DFT results

1. AlIn2MnS6 (C2/c), absolute temperature 300 K: r2SCAN phonon thermal conductivity along the a axis 1.8 W m-1 K-1, phonon thermal conductivity along b 1.9 W m-1 K-1, lattice thermal conductivity κl in the c direction 1.8 W m-1 K-1
2. manganese phosphorus triselenide (C2/m), absolute temperature 600 K: r2SCAN+rVV10 phonon thermal conductivity along the a axis 2.4 W m-1 K-1, phonon thermal conductivity along b 2.2 W m-1 K-1, lattice thermal conductivity κl in the c direction 0.82 W m-1 K-1